DFT results

Compound & Space group & System & Functional & Remark & Result \\
\hline
Sr6AlGaO2 & Fm-3m & - & BLYP & - & density of electronic states g(E) within roughly 0.4 eV on either side of the Fermi level 0.712 states/eV per atom; G$_{VRH}$ 18.52 GPa; aggregate Young's modulus Y (VRH) 47.59 GPa; Poisson's ratio (Hill) 0.285; longitudinal sound speed in the polycrystalline material 4.035 km/s; S-wave velocity of the polycrystalline material 2.212 km/s \\
MgBiO3 & R3 & Ca substituting for Mg (site 1 of 2), 1 in 8 & PBEsol & - & substitutional energy -1.11 eV \\
Pt$_2$PdB & Cmcm & - & vdW-DF2 & doubtful: it includes the strain energy of another functional's geometry & ΔE$_f$ -0.05 eV atom⁻¹ \\
Li$_4$V$_4$Os$_4$Sn$_3$Pb & P$\bar{4}$3m & - & HSE06 & - & calculated band gap E$_g$ 0.79 eV \\